DFT results

When an interstitial Ta atom in c-boron nitride is calculated with r2SCAN meta-GGA (remark: the guest may have taken a host atom's site), the QTAIM charge of the Ta atom with the defect in the +3 charge state is 2.42 e, the QTAIM charge of the Ta atom with the defect in the +1 charge state is 2.12 e and the QTAIM charge of the Ta atom with the defect in the 0 charge state is 2.02 e.
We ran r2SCAN meta-GGA on Ta on Al's site in Ga7AlAs8 (F-43m) (an ordered alloy) and found that its QTAIM charge of the Ta atom with the defect in the +2 charge state is 1.57 e, its QTAIM charge of the Ta atom with the defect in the +1 charge state is 1.45 e and its QTAIM charge of the Ta atom with the defect in the 0 charge state is 1.29 e.